Calculated properties

At the r2SCAN meta-GGA level, a neutral native aluminum interstitial in GaAl6PAs6 (R3m) (42-atom supercell) shows a largest displacement magnitude among host-lattice atoms of 1.685 angstrom.
At the r2SCAN meta-GGA level, a neutral N interstitial in Mg2Sc6C (Fm-3m) (36-atom cell) shows a largest displacement magnitude among host-lattice atoms of 0.093 angstrom.